Crystal  Symmetry  Case  Theory  Result  observed
Ge2NbV2W  P4mm  -  r²SCAN  density 9.748 g/cc; mean nearest-neighbour (NN) spacing 2.566 angstrom; unit-cell parameter a 3.574 angstrom; lattice constant c 6.988 angstrom; mean bond length between the Nb site and its 5 nearest neighbours 2.625 angstrom  -
CFeY  P4/nmm  -  LDA  near-Fermi-level density of states (DOS, window half-width ≈ 0.4 eV) 0.819 states/eV per atom  -
CaO8P2Si  C2/m  -  GGA-PBEsol  Voigt–Reuss–Hill shear modulus 70.15 GPa; E_Hill 168.8 GPa; νH 0.203; isotropic aggregate VP 7.613 km/s; transverse wave speed cT in a polycrystalline solid 4.647 km/s  -
Pb2SSeSn2Te2  Pm  -  LDA  ΔEf -0.4 eV/atom  -
Ag2GeHgSe4  I-4  -  MACE-MPA-0 (machine-learned potential)  C44 15.64 GPa; νH 0.376; isotropic aggregate VP 3.050 km/s; transverse wave speed cT in a polycrystalline solid 1.359 km/s; Debye temperature from elastic constants 150.9 K  -
AgGe2Pt7  Cm  -  r²SCAN  mean bond length between the Ag site and its 11 nearest neighbours 2.822 angstrom  -
Ag2Ga2TeSe3  C2  -  evGW0@r2SCAN  calculated Eg^dir 1.320 eV  -
AlInMn  Pmmm  -  r²SCAN  near-Fermi-level density of states (DOS, window half-width ≈ 0.4 eV) 0.544 states/eV per atom; largest local magnetic moment (spin contribution) 3.231 μ_B  -
FrTlBr2  R-3m  -  HSE  V/N 45 Å3/atom  -
ScTeY  P4/nmm  -  MACE-MPA-0 (machine-learned potential)  C44 41.06 GPa; νH 0.291; isotropic aggregate VP 4.421 km/s; transverse wave speed cT in a polycrystalline solid 2.401 km/s; Debye temperature from elastic constants 272.6 K  -
Ta6NiPt3  Amm2  +1.5% biaxial strain in the (100) plane  HSE  V/N 17 Å3/atom  -
Li2O  Fm-3m  -  HSE06+BSE  refractive index at 589 nm including excitonic effects 1.722  refractive index = 1.644 (at 589.3 nm, 293 K)